{"compound": "a bilayer of ZrSSe (Se-Zr-S from the bottom) on GaSe in AbbA AcB stacking", "system": "sites lettered from the bottom, anions in capitals, strained to a common lattice", "method": "optB86b-vdW", "remark": "not checked against measurements; sensitive to the choice of valence shells", "energy relative to AbbA BaC stacking [meV per unit cell]": 62.94, "interlayer spacing between the facing atomic planes [Å]": 3.718}